Computed values

| Compound | Space group | Case | Method | Result |
|---|---|---|---|---|
| wurtzite AlN | P63mc | Ca on Al's site next to Ge on Al's site, charge +1, spin 1/2, about C1 symmetry | DD-PBE0 on HSE06 geometries | net spin on all the Al atoms 0.00 electrons; net spin on all the Ca atoms 0.05 electrons; net spin on all the Ge atoms 0.00 electrons; net spin on all the N atoms 0.95 electrons |
| alpha-Al2O3 | R-3c | interstitial Ru, charge +1, spin 1/2, about Ci symmetry | DD-PBE0 on HSE06 geometries | net spin on all the Al atoms -0.01 electrons; net spin on all the O atoms 0.23 electrons; net spin on all the Ru atoms 0.78 electrons |